We ran rev-vdW-DF2 on adsorbed O₃ on Ir(111) (cyclopentadienyl precoverage 1.9 nm⁻²) (in-plane cell area 1.61 nm²) (remark: includes a transfer of charge that depends on the cell, and is probably overstated; an adsorbed state may be short-lived; only a state on top of the layer, and a chemisorbed one may have been missed; it may split as it lands; the layer has a lower arrangement that the search missed) and found that its longest O-O bond length within the adsorbate is 1.34 Å.